Simulation summary

formula	symmetry	functional	result
VZn3	Pm-3m	DFT-PBEsol	bulk modulus B0 135 GPa
YAuCu	I4mm	DFT-HSE06	single-crystal elastic constant C13 74.93 GPa; single-crystal elastic constant C33 169.7 GPa; single-crystal elastic constant C44 17.16 GPa; Hill-averaged Poisson ratio 0.353; longitudinal sound speed in the polycrystalline material 3.619 km/s; polycrystalline transverse sound velocity 1.726 km/s